{"compound": "amorphous InGaZnO4 (cooled at 270 K/ps)", "system": "In atom (bonded to 6 O at 2.06 to 2.38 Å), defect-free, quenched sample 1", "method": "LAK on r²SCAN geometries", "remark": "such values missed their lab check, which had only other elements; a learned potential made the glass", "¹¹⁵In quadrupolar coupling constant C_Q [MHz]": -188}